Simulation summary

When the (11-20) surface of Mg2NiZnSn2 in R3m (6.5 Å film) is calculated with DFT (LDA) (remark: doubtful: it includes the strain energy of another functional's geometry), the surface formation energy is 1.17 J m-2.